Calculated properties

When C₁₂H₁₀N₆ [P1̄] is calculated with r2SCAN+rVV10, the hole effective mass at 3 degrees from the crystallographic c direction is 4.5 m_0 and the hole effective mass at 13 degrees from the direction perpendicular to the bc plane is 42 m_0.
When Cs3RbNp2Te6 [C2/m] is calculated with r2SCAN+rVV10, the effective hole mass parallel to b is 0.60 m_0 and the hole effective mass along the c axis is 2.2 m_0.
We ran r2SCAN+U on Pb2Ni(PO4)2 [P21/c] and found that its hole eff. mass (18° from ab-plane normal) is 8.6 m_0, its effective hole mass parallel to b is 13 m_0 and its hole effective mass m_h* at 18° from [100] is 16 m_0.
When C₆H₉Cl₃O [P2₁/c] is calculated with r2SCAN+rVV10, the effective hole mass parallel to b is 43 m_0 and the hole effective mass at 18 degrees from the crystallographic c direction is 43 m_0.